Experiment gives ZrTiO4 (Pbcn) a refractive index of 2.2 (film, at 500 nm). Calculations on orthorhombic ZrTiO₄ (zirconium titanate) in #18 with DFT-PBE yield a lowest Γ-point phonon frequency excluding acoustic modes (imaginary reported as negative) of 79.36 cm⁻¹, an orientationally averaged electronic relative permittivity ε_r,∞ of 6.237 and a polarization-averaged long-wavelength refractive index of 2.497.